Simulation summary

With PBEsol, we obtain for a neutral vacant Ga site in Ga2Al2PAs3 (No. 115) (under +0.5% of biaxial strain in the (001) plane (on the ordered crystal's own axes), 32-atom cell, from the pure elements) a formation energy E_f of 3.47 eV.

With PBEsol, we obtain for a neutral vacant P site (site 4 of 4) in InGa5P6 (No. 8) (36-atom cell, from the pure elements) a formation energy E_f of 3.53 eV.

With PET-OMAD-S+D3(BJ) (machine-learned potential), we obtain for a neutral Hg vacancy (site 5 of 6) in Hg6S3Se2Te (P3m1) (36-atom cell, from the pure elements) a formation energy E_f of 2.23 eV.

With BLYP, we obtain for neutral interstitial O in InSi2TaO8 (No. 119) (36-atom cell, from the pure elements) (remark: doubtful: it includes the strain energy of another functional's geometry) a formation energy E_f of 2.61 eV.

With PBEsol, we obtain for a neutral vacant Ag site in AgTa2Sb3 (No. 115) (24-atom cell, from the pure elements) a formation energy E_f of 0.49 eV.

With PBE+D3(BJ), we obtain for a neutral Te vacancy (next to 2 Mg and 2 Zn) in MgZn2Te3 (Imm2) (30-atom cell, from the pure elements) (remark: doubtful: it includes the strain energy of another functional's geometry) a formation energy E_f of 2.99 eV.

Calculations on a neutral Pd antisite on the Se site in PdSe2 (No. 61) (24-atom cell, Se-rich) with rVV10 yield a formation energy E_f of 1.53 eV.

With MACE-MPA-0 (machine-learned potential), we obtain for a neutral vacant Ta site in TaNbAsP (No. 44) (36-atom cell, from the pure elements) a formation energy E_f of 2.31 eV.

With RPBE, we obtain for a neutral Si antisite on the N site in willemite-II Si3N4 (No. 220) (28-atom cell, Si-rich) (remark: doubtful: it includes the strain energy of another functional's geometry) a formation energy E_f of 6.31 eV.

With r2SCAN, we obtain for neutral H in an interstitial position in ScAlO3 (No. 161) (70-atom cell, from the pure elements) a formation energy E_f of 3.60 eV.

Calculations on a neutral Mn antisite on the Mg site (site 3 of 3) in MgMnTe2 (No. 156) (36-atom cell, from the pure elements) with PBEsol yield a formation energy E_f of 1.87 eV.

Calculations on a neutral Ru vacancy in RuO2 (P42/mnm) (under +1% of biaxial strain in the (001) plane, 24-atom cell, Ru-rich) with BLYP (remark: doubtful: it includes the strain energy of another functional's geometry) yield a formation energy E_f of 3.19 eV.